Computed values

formula & system & method & remark & instantaneous restoring force experienced by the AlF moiety at time 4.98 fs [eV/Å] & instantaneous restoring force experienced by the AlF moiety at time 10.23 fs [eV/Å] & instantaneous restoring force experienced by the AlF moiety at time 14.8 fs [eV/Å] & instantaneous restoring force experienced by the AlF moiety at time 20.57 fs [eV/Å] & instantaneous restoring force experienced by the AlF moiety at time 27.42 fs [eV/Å] & instantaneous restoring force experienced by the AlF moiety at time 34.05 fs [eV/Å] \\
\hline
rearranged form of amorphous Al2O3 with OH, then modified (OH replaced by F: 3.6 per nm²) & recoil ejection of AlF from the surface, kick along the outward normal to the group AlF as a whole with ligands that it shared with its neighbours, which has 4 Al-O and 1 F-Al bonds to the surface and whose Al lies 2.39 Å below the highest atom, 1.11 nm² cell at 0 K, one trajectory after a recoil of 28.56 eV & r2SCAN molecular dynamics & a learned potential made the glass & 6.27 & 6.24 & 6.26 & 6.58 & 6.67 & 6.42 \\